At the r2SCAN+rVV10 level, ordered In0.5Ga0.5Se0.5Te0.5 (No. 164) (under biaxial strain of +1% in the (0001) plane) (remark: without LO-TO splitting) shows a highest optical phonon frequency at Γ of 253 cm⁻¹.
According to PET-OMat-S (machine-learned potential), CaAl2Si2 (P4mm) (remark: without LO-TO splitting) has a highest optical phonon frequency at Γ of 383 cm⁻¹.
According to PET-OMat-S (machine-learned potential), ZnAl13Co2 (No. 38) (remark: doubtful: it relaxed to a cell whose proportions differ from the given one's by over 8%; without LO-TO splitting) has a highest optical phonon frequency at Γ of 382 cm⁻¹.
At the PET-OMat-S (machine-learned potential) level, ruthenium monoaluminide (No. 187) (constrained to the CoAl lattice) (remark: without LO-TO splitting) shows a highest optical phonon frequency at Γ of 481 cm⁻¹.